Computed values

BaScTe2 (space group R-3m) by r2SCAN+rVV10 -> volume per atom 32.4 Å³/atom
YLa4S5 (space group I4/m, #87) by DFT (r2SCAN) -> imaginary dielectric function ε_2 (interband only) at 0.5 eV 17, imaginary dielectric function ε_2 (interband only) at 0.75 eV 6.7, imaginary dielectric function ε_2 (interband only) at 1 eV 3.6, imaginary dielectric function ε_2 (interband only) at 1.25 eV 2.4, imaginary dielectric function ε_2 (interband only) at 1.5 eV 2.0, imaginary dielectric function ε_2 (interband only) at 2 eV 1.8